Simulation summary

SiO2 (amorphous, surface OH: 4.1 nm⁻²), band of the O-H stretch of hydrogen-bonded OH bonded to Si (the 3rd highest in wavenumber of 3 such; one mode per cell) at the reacting site before the step O-H* + O-Hf(C5H5)(NMe2)2* → (O)2Hf(C5H5)(NMe2)* + HNMe2 (earlier: HfCp(NMe2)3 binds at O-H and loses NMe2 as HNMe2), cell area 1.5 nm² by PBEsol (remark: one small patch, and a learned potential made the glass) => mean internuclear distance r of the bonds taking part in the stretch 1.024 Å